Simulation summary

We ran PBEsol ΔSCF on r2SCAN+rVV10 geometries on a Si atom (in H4NSi2; bonded to H and N, and to 2 N of the surface) of reacted trisilylamine (split into SiH2 (on N and Ta), 3 × H (on Ta) and H4NSi2 (on N and Ta)) on distorted form of the adsorbate-free c-TaN(100) surface (adsorbed at an areal density of 0.65/nm²) (remark: not checked against measurements; the thin slab distorts; the surface is metastable, as it has a lower form; the slab is probably too thin, so it may be 0.4 eV off; other products may be lower) and found that its core-level Si 2p3/2 binding-energy shift (relative to Si bonded to 3 H and N in gaseous SiH3(NSi2H6), after adding the adsorbate-free surface's work function) is -2.38 eV.
We ran r2SCAN ΔSCF on r2SCAN+rVV10 geometries on a Si atom (in Cl2HSi; bonded to H and 2 Cl, and to O of the surface) of the adsorbed product of the step O-H* + SiHCl3 → O-SiHCl2* + HCl on a-SiO2 functionalized with OH at 4.1 groups/nm² (adsorbed at an areal density of 0.69/nm²) (remark: not checked against measurements; one small patch, and a learned potential made the glass; the surface is metastable, as it has a lower form; the product may have lower forms) and found that its core-level Si 2p3/2 binding-energy shift (relative to Si bonded to H and 3 Cl in gaseous SiHCl3) is -0.48 eV, its initial-state part of the Si 2p3/2 shift (relative to Si bonded to H and 3 Cl in gaseous SiHCl3) is 0.00 eV and its final-state (screening) part of the Si 2p3/2 shift (relative to Si bonded to H and 3 Cl in gaseous SiHCl3) is -0.48 eV.
When a Si atom (in C6H14NSi; bonded to N, and to O and 2 Ru of the surface) of reacted SiH3(NiPr2) (split into C6H14NSi (on O and Ru) and 3 × H (on Ru)) on O(2×2)/Ru(0001) surface with hcp-site O at 1/4 ML coverage (adsorbed at an areal density of 0.99/nm²) is calculated with PBEsol ΔSCF on r2SCAN+rVV10 geometries (remark: not checked against measurements; other products may be lower), the core-level Si 2p3/2 binding-energy shift (relative to Si bonded to 3 H and N in gaseous SiH3(NiPr2), after adding the adsorbate-free surface's work function) is -1.06 eV.
When a Si atom (bonded to H and 3 Cl, and to Ir of the surface) of intact adsorbed SiHCl3 on bare Ir(111) (coverage 0.98 per nm²) is calculated with RPBE ΔSCF on r2SCAN+rVV10 geometries (remark: not checked against measurements; partly dissociated, with a bond stretched by over 18%; at best metastable, as a reacted form is lower), the core-level Si 2p3/2 binding-energy shift (relative to Si bonded to H and 3 Cl in gaseous SiHCl3, after adding the adsorbate-free surface's work function) is -3.05 eV.